{"formula": "AgAlS2 (silver aluminum sulfide)", "sg": "P3m1", "xc": "DD-RSH-CAM", "computed smallest direct gap [eV]": 3.071, "measured": "AgAlS2 (chalcopyrite, I-42d): band gap = 3.13 eV"}